First-principles data

Be8SeO7 (P3m1) by PBEsol -> extraordinary minus ordinary refractive index 0.054
ordered Na2Se0.75S0.25 (Pm-3m) by PBEsol -> extraordinary minus ordinary refractive index 0.000
ZnHOF (R3m), started as Cm by PBEsol (remark: doubtful: two programs disagree under PBEsol) -> extraordinary minus ordinary refractive index -0.069
MgWO4 (I41/a) by PBEsol (remark: doubtful: two programs disagree under PBEsol) -> extraordinary minus ordinary refractive index 0.029